Cr2Zr2SiO12 [Pbcn] by BEEF-vdW -> atomic volume 17 Å^3/atom
RbSc<sub>3</sub>Hf<sub>2</sub>N<sub>6</sub> [#164] by r2SCAN -> E<sub>form</sub> -1.9 eV per atom
BaW<sub>30</sub>Al<sub>4</sub>Ge<sub>2</sub>B<sub>32</sub> [#65] by r2SCAN -> ρ 13.34 g cm⁻³, decomposition energy (negative if stable) 45 meV/atom, cohesive energy per atom 7.02 eV per atom, D(E<sub>F</sub>) 0.29 per eV per atom
SiAs<sub>2</sub>Se<sub>4</sub> [#84] by r2SCAN+rVV10 -> E<sub>form</sub> -0.3 eV per atom
CuAu7(SeO3)8 [P-1] by HSE06 -> calculated band-gap energy 0.9 eV
Nb2N3 [P42/nmc], (001) surface by r2SCAN -> surface energy 1.5 J m⁻²
NaY<sub>11</sub>Zr<sub>3</sub>TcO<sub>24</sub> [#1] by r2SCAN -> B<sub>0</sub> 143 GPa
Ni2Ga2Al [P-3m1], (10-10) surface, no spin by PBEsol -> surface energy 1.8 J m⁻²
ThIrAlH2 [P63/mmc] by r2SCAN -> net magnetization 0.1 μ_B/atom
VO<sub>2</sub>F [#14], (10-2) face by r2SCAN+U+rVV10 -> valence band maximum below the vacuum level 9.0 eV
Mg<sub>2</sub>TlIn<sub>5</sub>Si<sub>2</sub>As<sub>2</sub>P<sub>8</sub> [#113] by G0W0 with spin-orbit coupling -> calculated band-gap energy 1.1 eV
AuBeAl [#216] by r2SCAN -> B<sub>0</sub> 116 GPa
Ti2Fe3Sb [P-3m1] by PBEsol -> net magnetization 0.2 μ_B/atom
ErPdAs [#216] by r2SCAN -> ρ 9.32 g cm⁻³, decomposition energy (negative if stable) 86 meV/atom
La<sub>5</sub>Al<sub>3</sub>Ti<sub>3</sub>O<sub>18</sub> [#2], element: Cu by the filling of voids (a learned potential's choice of filling) -> incorporated Cu content x (atoms/f.u.) 0.5
HgAl<sub>2</sub>SiAs<sub>4</sub> [#24] by r2SCAN+rVV10 -> net magnetization 0.0 μ_B/atom